Within DFT (r2SCAN), hydrogen interstitial in melt-quenched amorphous InGaZnO4 (3 K/ps) (q = -1, d(H–In) = 1.79 Å, d(H–Ga) = 2.14 Å, d_min(H···O) = 2.45 Å) (remark: a learned potential made the glass; this method's wavenumbers just missed their lab check) is found to have a frequency of the highest harmonic H mode of 1563 cm-1 and a Bader charge of the hydrogen atom of -0.44 e.
V_O containing one H in amorphous In_3Sn_1Zn_2O_x (q = +1, d(H–Zn) = 1.61 Å, d(H–In) = 1.92 Å, d_min(H···O) = 2.56 Å) was studied in DFT (r2SCAN) (remark: a learned potential made the glass; this method's wavenumbers just missed their lab check), where its frequency of the highest harmonic H mode equals 1761 cm-1 and its Bader charge of the hydrogen atom equals -0.41 e.
Within DFT (r2SCAN), an O vacancy holding one H in amorphous In-Zn oxide (In:Zn = 1:2) (charge -1, with H bonded to Zn at 1.60 Å, Zn at 1.73 Å, Zn at 2.19 Å, and 2.42 Å from the nearest O) (remark: a learned potential made the glass; this method's wavenumbers just missed their lab check) is found to have a frequency of the highest harmonic H mode of 1695 cm-1 and a Bader charge of the hydrogen atom of -0.44 e.
interstitial H in a non-crystalline In-Ga-Zn mixed oxide (In:Ga:Zn = 1:2:1 by moles of metal) (q = -1, d(H–Zn) = 1.64 Å, d(H–Ga) = 1.86 Å, d_min(H···O) = 2.41 Å) was studied in DFT (r2SCAN) (remark: a learned potential made the glass; this method's wavenumbers just missed their lab check), where its frequency of the highest harmonic H mode equals 1554 cm-1 and its Bader charge of the hydrogen atom equals -0.47 e.
Within DFT (r2SCAN), interstitial H in amorphous Ga-Zn oxide (Ga:Zn = 5:1) (charge -1, with H bonded to Zn at 1.61 Å, Ga at 1.75 Å, and 2.35 Å from the nearest O) (remark: a learned potential made the glass; this method's wavenumbers just missed their lab check) is found to have a frequency of the highest harmonic H mode of 1668 cm-1 and a Bader charge of the hydrogen atom of -0.44 e.
interstitial H in a non-crystalline In-Ga-Zn mixed oxide (In:Ga:Zn = 3:1:1 by moles of metal) (charge state -1, H bonded to In (1.79 Å), closest O 2.86 Å away from H) was studied in DFT (r2SCAN) (remark: a learned potential made the glass; this method's wavenumbers just missed their lab check), where its frequency of the highest harmonic H mode equals 1532 cm-1 and its Bader charge of the hydrogen atom equals -0.42 e.
Within DFT (r2SCAN), interstitial H in a non-crystalline In-Ga-Zn mixed oxide (In:Ga:Zn = 1:3:2 by moles of metal) (q = -1, d(H–Ga) = 1.53 Å, d(H–In) = 2.12 Å, d_min(H···O) = 2.16 Å) (remark: a learned potential made the glass; this method's wavenumbers just missed their lab check) is found to have a frequency of the highest harmonic H mode of 2102 cm-1 and a Bader charge of the hydrogen atom of -0.40 e.
Within DFT (r2SCAN), interstitial H in amorphous Ga-Zn oxide (Ga:Zn = 1:1) (charge -1, with H bonded to Zn at 1.68 Å, Zn at 1.73 Å, and 2.52 Å from the nearest O) (remark: a learned potential made the glass; this method's wavenumbers just missed their lab check) is found to have a frequency of the highest harmonic H mode of 1380 cm-1 and a Bader charge of the hydrogen atom of -0.43 e.
Within DFT (r2SCAN), one H sitting in an O vacancy of amorphous Ga-Zn oxide having Ga:Zn = 2:1 (q = -1, d(H–Ga) = 1.58 Å, d(H–Zn) = 1.90 Å, d_min(H···O) = 2.49 Å) (remark: a learned potential made the glass; this method's wavenumbers just missed their lab check) is found to have a frequency of the highest harmonic H mode of 1827 cm-1 and a Bader charge of the hydrogen atom of -0.45 e.
an O vacancy holding one H in amorphous Ga-Zn oxide (Ga:Zn = 1:2) (charge -1, with H bonded to Zn at 1.62 Å, Zn at 1.82 Å, and 2.60 Å from the nearest O) was studied in DFT (r2SCAN) (remark: a learned potential made the glass; this method's wavenumbers just missed their lab check), where its frequency of the highest harmonic H mode equals 1559 cm-1 and its Bader charge of the hydrogen atom equals -0.46 e.
V_O containing one H in amorphous In_2Ga_1Zn_2O_x (+1 charge state, H–In bond lengths 1.81 Å and 1.94 Å, shortest H···O distance 2.63 Å) was studied in DFT (r2SCAN) (remark: a learned potential made the glass; this method's wavenumbers just missed their lab check), where its frequency of the highest harmonic H mode equals 1733 cm-1 and its Bader charge of the hydrogen atom equals -0.45 e.
Within DFT (r2SCAN), V_O containing one H in amorphous In_1Ga_1Zn_4O_x (-1 charge state, H–Zn bond lengths 1.64 Å and 1.71 Å, shortest H···O distance 2.57 Å) (remark: a learned potential made the glass; this method's wavenumbers just missed their lab check) is found to have a frequency of the highest harmonic H mode of 1575 cm-1 and a Bader charge of the hydrogen atom of -0.42 e.